[HSE06 on r²SCAN geometries] InGaZnO4 in a low-density amorphous state at 4.75 g/cm³, O atom (bonded to 1 Ga and 2 Zn at 1.81 to 1.92 Å) (the higher in coupling of 2 such), defect-free, quenched sample 4 (remark: such values missed their lab check; a learned potential made the glass): ¹⁷O QCC (C_Q) = 4.99 MHz